DFT results

RPBE//rev-vdW-DF2 predicts that NH2 adsorbed on Ni/Si-terminated NiSi(010) (axes b < a < c) (remark: the same calculation in rev-vdW-DF2 missed its lab check) has a formation energy (reference species: NH$_{3}$(g), H$_{2}$(g)) of -0.49 eV.

RPBE ΔSCF on r2SCAN+rVV10 geometries predicts that a surface Ru atom (bonded to 9 Ru, and to Ta of the adsorbate; level with the adsorbate-free surface's top heavy atom) beside intact adsorbed Ta(NMe2)5 on clean Ru(0001) surface (coverage 0.99 per nm²) (remark: its lab check passed, but had no case like this; at best metastable, as a reacted form is lower) has a Ru 3d5/2 BE (vs. E$_{F}$, one-point calibration to experiment) of 279.49 eV and a Ru 3d5/2 core-level shift with respect to the substrate line of -0.50 eV.

r2SCAN ΔSCF on r2SCAN+rVV10 geometries predicts that an N atom (bonded to 2 C and Si, and to Zr of the surface) of intact adsorbed SiMe3(NMe2) on hydroxylated monoclinic ZrO$_{2}$ ($\bar{1}$11) facet with 4.5 μ-OH groups per nm² (coverage 0.75 per nm²) (remark: not checked against measurements; a bond of the surface opens) has a binding-energy offset of the N 1s XPS peak from that of N bonded to 2 C and one Si in gas-phase N-(trimethylsilyl)dimethylamine of -0.18 eV, an initial-state contribution to the N 1s core-level shift relative to N bonded to 2 C and Si in gas-phase SiMe3(NMe2) of 1.21 eV and a N 1s binding energy shift due to final-state screening (reference: nitrogen attached to 2 C and one Si in an isolated SiMe3(NMe2) molecule) of -1.39 eV.

PBE0-D3(BJ)/SMD//B3LYP-D4 with 12 explicit outer waters gives the aqueous equilibrium [SiO(OH)3]⁻ + C2H4O2 ⇌ [Si(C2H3O2)(OH)4]⁻ (ligand, in any protonation state: acetate) (remark: not checked against measurements, and ωB97M-V/SMD's mean absolute error on binding constants is 1.8 log units) a common logarithm of the reaction equilibrium constant at 25 °C of -3.9.

HSE06 predicts that a Ge atom (bonded to 4 Ge at 2.44 to 2.47 Å; 7.6 Å into the Ge from the interface) in a stack of Al2O3 on Ge(001) (remark: one small model of the interface) has a ground-state intrinsic atomic orbital (IAO) charge on the germanium atom of 0.00 e.

r2SCAN+rVV10 predicts that wurtzite-structure AlN with 8.33% of its cation sites occupied by La ((0001) film at -1% biaxial strain, one quasi-random Al44La4N48 cell, uniform polarization reversal through the layered hexagonal structure) has a mean anion displacement relative to the cations of 1.226 Å and a Z* of an anion averaged over its travel of -2.94 e.

RPBE//rev-vdW-DF2 predicts that the (100) surface of tungsten silicide (space group #139) (axes: 3.2 × 3.2 × 7.9 Å) (remark: not checked against measurements) has a surface energy per unit area of 2.50 J m⁻².

ωB97M-V//ωB97X-D3(BJ) gives gaseous CrS3 (name: chromium trisulfide) (remark: spin-contaminated; not a one-electron transition, so may not be a spectrum's first strong band) a change in anion energy upon geometry optimization from the neutral structure of -0.17 eV.

PBE0-D3(BJ)/SMD//B3LYP-D4 with no outer waters predicts that the aqueous conversion of [GaCl3(H2O)] (tetrahedral, singlet) to [GaCl3(H2O)3] (octahedral, singlet) (balanced by liquid water) (remark: not checked against measurements) has a ΔG° at 25 °C of 31.4 kJ mol⁻¹.

HSE06 gives an adatom of Sc on free-standing monolayer 2H-WSe2 (remark: the same atoms are lower as another defect; such sites, shapes and spins missed their lab check) a perpendicular height of the Sc atom above the sheet's outermost atomic plane for q = +1 of 1.80 Å, an atomic charge of Sc by Bader partitioning, total charge +1 of 1.16 e, a total spin magnetization for charge state 0 of 3 μ_B, a shortest Sc–Se interatomic distance at charge 0 of 2.68 Å, a perpendicular height of the Sc atom above the sheet's outermost atomic plane for q = 0 of 1.87 Å and an atomic charge of Sc by Bader partitioning, total charge 0 of 0.90 e.

r2SCAN on PBEsol geometries predicts that anti-site disordering in Al$_{5}$Mo (space group #167) (long-range order parameter 0.74, where 1 is ordered and 0 random) has a rough proportion of the projected density of states (PDOS) at the Fermi energy due to aluminum of 26 % and a rough proportion of the projected density of states (PDOS) at the Fermi energy due to molybdenum of 74 %.

PBEsol ΔSCF on r2SCAN+rVV10 geometries predicts that a surface Al atom (bonded to 3 N, and to Ru of the adsorbate; 0.2 Å below the adsorbate-free surface's top heavy atom; one of 2 alike) beside intact adsorbed RuCp2 on pristine AlN(10$\bar{1}$0) (coverage 1.08 per nm²) (remark: its lab check passed, but had no case like this; partly dissociated, with a bond stretched by over 18%; its calibration, in a metal, may not carry over) has an Al 2p3/2 BE (vs. E$_{vac}$ of the adsorbate-free surface, one-point calibration to experiment) of 78.16 eV.

ωB97M-V//ωB97X-D3(BJ) gives the gas-phase electron–YH$_{2}$(OH) collision process yielding the YH(OH)⁺ fragment ion, a neutral H atom and 2 free electrons (remark: not checked against measurements) a thermochemical threshold at 0 K of 8.90 eV.

RPBE ΔSCF on r2SCAN+rVV10 geometries predicts that a C atom (bonded to H and 2 O) of intact adsorbed HCOOH on Mo(110), with half a layer of O in threefold hollows (2×1) (coverage 0.89 per nm²) (remark: not checked against measurements; at best metastable, as a reacted form is lower) has a C 1s core-level shift relative to C bonded to H and 2 O in gas-phase HCOOH, with the work function of the adsorbate-free surface added of -3.30 eV.

r2SCAN+rVV10 gives a Si DB (Si_3 back-bonded) near SiO$_{2}$/Si$_{0.75}$Ge$_{0.25}$(001), with Si$_{0.75}$Ge$_{0.25}$ strained to Si (0.8 Å into the Si0.75Ge0.25 from interface 2, total charge 0, reaction: Si• + NH3 → Si-NH2 + H) (remark: one path at one site in one model; the bonds that change differ from those named; the released atom ends up bonded, not free; the products have a lower arrangement; not checked against measurements) an activation energy of the reverse reaction of 0.75 eV.

transition-state theory on rev-vdW-DF2//r2SCAN+rVV10 gives the reaction AlMe3 → C3H8Al* + H* (by C-H scission; AlMe3 = trimethylaluminium) on clean Cu(111) surface (0.88 nm² cell, gas at 10 Pa) (remark: this method missed its lab check on sticking probabilities) an Arrhenius activation energy E$_{a}$ with the adsorbed state as initial state, T = 250 °C of 0.92 eV, a log10 of the rate constant from the adsorbed state in s⁻¹ at 250 °C of 3.7, a log10 k$_{r}$ (reverse reaction, k$_{r}$ in s⁻¹) at 250 °C of 6.5 and a base-10 logarithm of the reactive sticking coefficient, 250 °C of -7.1.